How well do first-principles methods describe Cu2ZnSiSe4 (Pc)?

Band gap: measured: 2.22 eV (wurtz-kesterite, direct) | calculated: r2SCAN+rVV10 1.25 eV; r2SCAN meta-GGA 1.22 eV; HSE06 with spin-orbit coupling 1.94 eV; HSE06 hybrid DFT 2.05 eV